Calculated properties

compound	symmetry	system	theory	remark	result
YScRh2Te2	P-4m2	-	DFT-HSE06	-	calculated least direct gap 1.01 eV; calculated band gap with spin-orbit coupling 0.91 eV
Mg6Zn14MoTe3O32	C2, no. 5	-	DFT-HSE06	-	volume 11.1 Å³ per atom
Rb2K2OCl2	I4/mmm	-	an optimally tuned hybrid (PBE-based)	-	tuned share of exact exchange at short range 26.4 %; spread of the Wannier function that it's tuned on 1.42 Å²
CoAlHfTe3	P-3m1	-	r2SCAN+rVV10	-	density 6.77 g/cm³; cohesive energy 4.37 eV/atom
calcium nickel germanide (Ca6NiGe5)	P21/m, no. 11	-	DFT-PBEsol	-	formation energy -0.62 eV per atom
Mg2In2Se5	R3m	-	r2SCAN+rVV10	-	exfoliation energy 36.2 meV/Å²; exfoliation energy without the dispersion term 22.0 meV/Å²
KZr2TiN4	R-3m	-	DFT-r2SCAN	-	volume 12.9 Å³ per atom
hafnium zinc gallium phosphide (HfZnGa5P7)	C222, no. 21	(101)-oriented surface	DFT-r2SCAN	-	surface energy 0.92 J/m²
lithium fluoride (LiF2)	Pnnm, no. 58	(101)-oriented surface	r2SCAN+rVV10	-	semilocal ionisation energy 9.35 eV; semilocal electron affinity 7.22 eV
Sr5In intermetallic	P21/c, no. 14	(100)-oriented surface	DFT-r2SCAN	on (100), with the saddle 0.19 eV below the gas	barrier to splitting gaseous N2 in r2SCAN 0.00 eV
Li16Zn8Al16Se39	P1	(101) surface	r2SCAN+rVV10	-	surface energy 0.68 J/m²
strontium magnesium ruthenium silicide (SrMgRuSi2)	P4/nmm, no. 129	-	DFT-PBEsol	-	density 4.63 g/cm³; energy above competing phases 29 meV/atom; states at Fermi level 0.34 per eV per atom
Gd3LuTi4O14	R-3m	-	DFT-r2SCAN	the magnetic order is undecided	largest atomic moment 6.83 μB; magnetisation 0.31 T; lead of parallel spins over the best other order -2 meV per magnetic atom
scandium platinum telluride (ScPt5Te2)	I4/mmm, no. 139	-	DFT-r2SCAN	-	density 13.51 g/cm³; cohesive energy 5.14 eV/atom; states at Fermi level 0.69 per eV per atom
thallium indium fluoride (TlIn2F7)	Imm2, no. 44	(011)-oriented surface	r2SCAN+rVV10	-	surface energy 0.48 J/m²
calcium lanthanum cobalt nitride (CaLaCo2N2)	P-4m2, no. 115	-	DFT-r2SCAN	-	volume 15.6 Å³ per atom